Computed values

monoclinic Al$_{2}$GeSiO$_{7}$ (space group Cm) (-0.5% biaxial strain parallel to (001)) was studied in SevenNet-0 (machine-learned potential), where its strain energy per atom equals 0.406 meV atom⁻¹ and its ⟨σ$_{∥}$⟩ (tension positive) equals -1.223 GPa. Within DFT-LDA, MoFe2B4 (space group Immm) (+1.5% biaxial strain in the (100) plane) is found to have a density of states N(E) averaged over approximately E$_{F}$ ± 0.2 eV of 0.544 states/eV per atom, a near-E$_{F}$ spin polarization of -57.69 % and a max. atomic spin moment m$_{s}$ of 0.716 μB. Within AM05, wurtzite aluminum antimonide (space group P6$_{3}$mc) (+1.5% biaxial strain parallel to (0001)) is found to have a hole conductivity effective mass (directional harmonic mean) of 0.195 m0. Measurements on unstrained AlSb (F-43m) find a hole mass of 0.4 m_e (mean value). tetragonal AgRbO (space group P4/nmm) was studied in SevenNet-l3i5+D3(BJ) (machine-learned potential) (remark: doubtful: it relaxed to a cell whose proportions differ from the given one's by over 8%; without LO-TO splitting), where its highest-frequency Γ mode without LO–TO splitting equals 602 cm^-1. Within DFT (PBEsol), orthorhombic NbScSi (space group Fmmm) (+2.25% [001]/[010] shear strain) is found to have a density of states N(E) averaged over approximately E$_{F}$ ± 0.2 eV of 0.600 states/eV per atom, a strain energy per atom of 1.950 meV atom⁻¹ and a tangential stress of 1.609 GPa. rhombohedral ordered AlP$_{0.5}$As$_{0.5}$ (space group R3m) was studied in rSCAN, where its electron band mass equals 0.32 m0. cubic BiHfSrKO$_{6}$ (space group F$\bar{4}$3m) (+0.75% biaxial strain parallel to (001)) was studied in r2SCAN meta-GGA (remark: doubtful), where its hole conductivity effective mass (directional harmonic mean) equals 1.323 m0. Within r2SCAN meta-GGA, monoclinic ordered Hf$_{0.5}$Zr$_{0.5}$O$_{2}$ (space group Pc) (-1.6% biaxial strain parallel to (001)) is found to have an electron band mass of 1.69 m0. Within HSE06 hybrid DFT, monoclinic SnGe$_{2}$Se$_{3}$ (space group C2/m) (+2.25% biaxial strain parallel to (010)) (remark: doubtful: it includes the strain energy of another functional's geometry) is found to have a strain energy per atom of 9.072 meV atom⁻¹. Within r2SCAN0, cubic perovskite magnesium metastannate is found to have a computed energy band gap of 3.7 eV. Measurements on MgSnO3 (phase not stated) find an optical gap of 3.38 eV (film, direct allowed, spray-deposited from 1:1 Mg:Sn solution, annealed at 500 C, Tauc plot). Ge2ZrSiO6 (space group Pmm2) was studied in mBJ, where its electron band mass equals 0.45 m0. Within r2SCAN meta-GGA, tetragonal Pd$_{2}$BaP$_{2}$ (space group I4/mmm) (C2/m symmetry prior to optimization) (remark: doubtful) is found to have a density of states N(E) averaged over approximately E$_{F}$ ± 0.2 eV of 0.313 states/eV per atom.